beta1-Cu3Al: theory against experiment

Lattice constant a: calculated: DFT-PBEsol 5.768 Å; DFT-r2SCAN 5.782 Å; DFT-PBE 5.857 Å | measured: 5.84 Å (β1, unstable phase, about 300 C); 5.832 Å (Fe3Al type (D0_3))